compound  case  method  remark  Bader charge on the attacked Nb atom [e]  atoms-in-molecules (AIM) net charge of the leaving oxygen [e]
amorphous Nb2O5 network  reaction Nb-O + HCl → Nb-Cl + H-O of one molecule with one Nb-O bond, one 1.79 Å bond screened for a low transition-state energy, first shell of attacked Nb: 6 O, of leaving O: 2 Nb at 144° from the bond, before the molecule is introduced  r2SCAN+rVV10  a learned potential made the glass  2.87  -1.08